Q: What does r2SCAN ΔSCF on r2SCAN+rVV10 geometries give for a surface Zn atom (bonded to 4 O; 1.4 Å below the adsorbate-free surface's top heavy atom) beside intact adsorbed SiMe3(NMe2) on hydroxylated wurtzite ZnO(0001), with 5.6 bridging OH per nm² (coverage 0.92 per nm²) (remark: its lab check passed, but had no case like this; the slab has an unscreened polarization field; a bond of the surface opens)?
A: The final-state (screening) contribution to the Zn 2p3/2 binding energy shift from the substrate line is 0.13 eV.